Simulation summary

a-Ga2O3, Ga atom (bonded to 4 O; 3.96 Å from the defect) at an O vacancy (charge 0; the missing O was bonded to 4 Ga; nearest metals Ga at 1.2 Å, Ga at 1.7 Å, Ga at 2.2 Å, Ga at 2.5 Å and Ga at 3.5 Å)
functional: r2SCAN
remark: such values missed their lab check; a learned potential made the glass
gallium-71 quadrupolar coupling C_Q: 10.9 MHz
asymmetry parameter η of the electric field gradient tensor: 0.22

amorphous gallium-zinc oxide (1:1 Ga:Zn), Ga atom (bonded to 6 O; 2.95 Å from the defect) at interstitial H (charge -1; as H on metal; nearest metals Ga at 1.6 Å, Zn at 2.1 Å, Ga at 2.9 Å, Zn at 3.0 Å and Zn at 3.3 Å)
functional: HSE06 on r2SCAN geometries
remark: such values missed their lab check; a learned potential made the glass; usually not the lowest form at this charge
gallium-71 quadrupolar coupling C_Q: 13.9 MHz

amorphous gallium-zinc oxide (1:2 Ga:Zn), Ga atom (bonded to 4 O; 3.61 Å from the defect) at interstitial H (charge -1; as H on metal; nearest metals Zn at 1.7 Å, Zn at 1.8 Å, Zn at 1.9 Å, Zn at 2.6 Å and Zn at 3.3 Å)
functional: HSE06 on r2SCAN geometries
remark: such values missed their lab check; a learned potential made the glass; usually not the lowest form at this charge
gallium-71 quadrupolar coupling C_Q: -3.9 MHz

amorphous indium-gallium oxide (1:5 In:Ga), Ga atom (with a share of the trapped electrons; neighbours O at 1.90, 1.90 and 1.91 Å; nearest metal In at 2.65 Å; 1.7 Å from the defect) at an O vacancy holding one H (charge -1; as H on metal; the missing O was bonded to 1 In and 2 Ga; nearest metals Ga at 1.7 Å, In at 1.8 Å, Ga at 2.2 Å, Ga at 3.2 Å and Ga at 3.3 Å)
functional: LAK on r2SCAN geometries
remark: such values missed their lab check; a learned potential made the glass; metals trap two of the electrons, and in HSE06 such forms are almost never as stable as charge +1; the sign means little, as η is near 1
gallium-71 quadrupolar coupling C_Q: -18.0 MHz
asymmetry parameter η of the electric field gradient tensor: 0.83

amorphous indium-gallium oxide (1:2 In:Ga), Ga atom (bonded to 4 O at 1.82 to 1.92 Å) (the lower in coupling of 2 such), defect-free, quenched sample 6
functional: HSE06 on r2SCAN geometries
remark: such values missed their lab check; a learned potential made the glass
gallium-71 quadrupolar coupling C_Q: 10.5 MHz

amorphous oxide with a metal composition of In:Ga:Zn = 3:1:1, Ga atom (bonded to 4 O; to 5 O without the defect; 3.85 Å from the defect) at an O vacancy (charge +2; the missing O was bonded to 2 In and 2 Zn; nearest metals In at 2.0 Å, In at 2.2 Å, Zn at 2.6 Å, Zn at 2.9 Å and Zn at 3.1 Å)
functional: HSE06 on r2SCAN geometries
remark: such values missed their lab check; a learned potential made the glass; includes a lasting rearrangement of the glass
gallium-71 quadrupolar coupling C_Q: -31.5 MHz

amorphous oxide with a metal composition of In:Ga:Zn = 1:3:2, Ga atom (bonded to 4 O; 2.92 Å from the defect) at an O vacancy (charge +2; the missing O was bonded to 1 In and 2 Ga; nearest metals In at 2.2 Å, Ga at 2.4 Å, Ga at 2.8 Å, Ga at 2.9 Å and Zn at 3.0 Å)
functional: HSE06 on r2SCAN geometries
remark: such values missed their lab check; a learned potential made the glass; the sign means little, as η is near 1
gallium-71 quadrupolar coupling C_Q: 20.1 MHz

amorphous In-Ga-Zn oxide (In:Ga:Zn = 1:4:1), Ga atom (bonded to 4 O; 3.45 Å from the defect) at interstitial H (charge +1; as a hydroxyl; nearest metals Ga at 2.4 Å, Ga at 2.4 Å, Ga at 2.8 Å, Zn at 3.0 Å and Ga at 3.1 Å)
functional: r2SCAN
remark: such values missed their lab check; a learned potential made the glass
gallium-71 quadrupolar coupling C_Q: 18.6 MHz
asymmetry parameter η of the electric field gradient tensor: 0.64

amorphous gallium-zinc oxide (5:1 Ga:Zn), Ga atom (with a share of the trapped electrons; neighbours O at 1.95, 1.97, 2.09 and 2.24 Å; nearest metal Zn at 2.34 Å; 3.68 Å from the defect) at interstitial H (charge -1; as a hydroxyl; nearest metals Zn at 2.5 Å, Ga at 2.5 Å, Zn at 2.6 Å, Ga at 2.8 Å and Ga at 3.0 Å)
functional: r2SCAN
remark: such values missed their lab check; a learned potential made the glass; metals trap two of the electrons
gallium-71 quadrupolar coupling C_Q: -28.7 MHz
asymmetry parameter η of the electric field gradient tensor: 0.28

amorphous oxide with a metal composition of In:Ga:Zn = 2:3:1, Ga atom (bonded to 4 O; 3.09 Å from the defect) at interstitial H (charge -1; as H on metal; nearest metals Zn at 1.6 Å, Zn at 1.8 Å, In at 2.6 Å, Ga at 3.1 Å and Ga at 3.4 Å)
functional: LAK on r2SCAN geometries
remark: such values missed their lab check; a learned potential made the glass; usually not the lowest form at this charge; includes a lasting rearrangement of the glass
gallium-71 quadrupolar coupling C_Q: 19.1 MHz

amorphous oxide with a metal composition of In:Ga:Zn = 1:3:6, Ga atom (bonded to 4 O; 3.43 Å from the defect) at an O vacancy (charge 0; the missing O was bonded to 1 Ga and 3 Zn; nearest metals Zn at 1.5 Å, Ga at 2.2 Å, Zn at 2.4 Å, Zn at 2.6 Å and Ga at 3.1 Å)
functional: HSE06 on r2SCAN geometries
remark: such values missed their lab check; a learned potential made the glass; it may ionize in a larger cell
gallium-71 quadrupolar coupling C_Q: -14.6 MHz

amorphous In-Ga-Zn oxide (In:Ga:Zn = 5:1:6), Ga atom (bonded to 4 O; 3.55 Å from the defect) at an O vacancy with one H 2.6 Å away (charge -1; as H on metal; the missing O was bonded to 2 In and 2 Zn; the metals nearest to the vacant site are In at 1.6 Å, In at 1.9 Å, Zn at 2.6 Å, Zn at 2.7 Å and Zn at 2.9 Å)
functional: r2SCAN
remark: such values missed their lab check; a learned potential made the glass; it may ionize in a larger cell; metals trap two of the electrons, and in HSE06 such forms are almost never as stable as charge +1
gallium-71 quadrupolar coupling C_Q: -11.7 MHz
asymmetry parameter η of the electric field gradient tensor: 0.84

amorphous oxide with a metal composition of In:Ga:Zn = 3:2:1, Ga atom (bonded to 4 O; 3.10 Å from the defect) at an O vacancy holding one H (charge -1; as H on metal; the missing O was bonded to 2 In and 1 Ga; nearest metals Ga at 1.7 Å, In at 1.8 Å, In at 2.2 Å, Ga at 3.1 Å and Ga at 3.4 Å)
functional: LAK on r2SCAN geometries
remark: such values missed their lab check; a learned potential made the glass; it may ionize in a larger cell; metals trap two of the electrons, and in HSE06 such forms are almost never as stable as charge +1
gallium-71 quadrupolar coupling C_Q: -18.8 MHz

amorphous Ga-Zn oxide (Ga:Zn = 2:1), Ga atom (bonded to 5 O at 1.85 to 2.11 Å), defect-free, quenched sample 5
functional: HSE06 on r2SCAN geometries
remark: such values missed their lab check; a learned potential made the glass
gallium-71 quadrupolar coupling C_Q: -21.9 MHz

amorphous indium-gallium oxide (1:1 In:Ga), Ga atom (bonded to 5 O at 1.83 to 1.98 Å), defect-free, quenched sample 6
functional: HSE06 on r2SCAN geometries
remark: such values missed their lab check; a learned potential made the glass
gallium-71 quadrupolar coupling C_Q: 29.0 MHz

amorphous oxide with a metal composition of In:Ga:Zn = 2:1:1, Ga atom (bonded to 4 O; to 5 O without the defect; 2.66 Å from the defect) at an O vacancy holding two H (charge +2; as one H on metal and a hydroxyl; the missing O was bonded to 1 In, 2 Ga and 1 Zn; nearest metals Ga at 1.7 Å, Zn at 2.0 Å, In at 2.2 Å, Ga at 2.9 Å and In at 3.8 Å)
functional: r2SCAN
remark: such values missed their lab check; a learned potential made the glass
gallium-71 quadrupolar coupling C_Q: -28.7 MHz
asymmetry parameter η of the electric field gradient tensor: 0.53